Simulation summary

revPBE0 gives monoclinic BaAs3 in P21/c, No. 14 a theoretical band gap of 2.30 eV.

optB88-vdW gives monoclinic HgCN2 in P21/c, No. 14 a theoretical band gap of 2.01 eV.

In experiments on Cs2CuSbCl6 (double perovskite, Fm-3m), the optical gap is 1.5 eV (film, 298 K, direct, UV-Vis Tauc plot). HSE06 hybrid DFT gives cubic Cs2CuSbCl6 in Fm-3m, No. 225 a theoretical band gap of 1.81 eV.

r2SCAN meta-GGA predicts that monoclinic Cd5HgS3Te3 in Cm, No. 8 ((001)-plane biaxial strain: +0.8%) has a theoretical band gap of 0.68 eV.